Calculated properties

orthorhombic Al8 Cu3 Ir1 (space group C222, orthorhombic), +2% equibiaxial strain in (001) by DFT (PBE) -> density of states within about 0.4 eV of the Fermi level 0.412 states/eV per atom, mean in-plane stress, positive in tension 3.214 GPa
trigonal Cu4 Mg2 S3 Te3 (space group P3m1, trigonal) by DFT (PBEsol) -> density of states within about 0.4 eV of the Fermi level 0.532 states/eV per atom
monoclinic N3 Nb2 Ti1 (space group C2/c, monoclinic) by PW91 -> density of states within about 0.4 eV of the Fermi level 0.448 states/eV per atom
tetragonal Hf1 O6 Ru1 Sr2 (space group P4/mbm, tetragonal), -2% equibiaxial strain in (001) by DFT-LDA -> density of states within about 0.4 eV of the Fermi level 0.327 states/eV per atom, energy relative to the unstrained cell 13.04 meV/atom, mean in-plane stress, positive in tension -8.693 GPa